Simulation summary

PBEsol run on structurally amorphous Ru45Mo30N25, prepared by the melt-quenching technique (remark: a learned potential made the glass) finished: typical distance from N to the nearest N = 2.74 Å, typical distance from N to the nearest Mo = 2.02 Å, typical distance from N to the nearest Ru = 2.01 Å, typical distance from Mo to the nearest Mo = 2.76 Å, typical distance from Mo to the nearest Ru = 2.59 Å, typical distance from Ru to the nearest Ru = 2.56 Å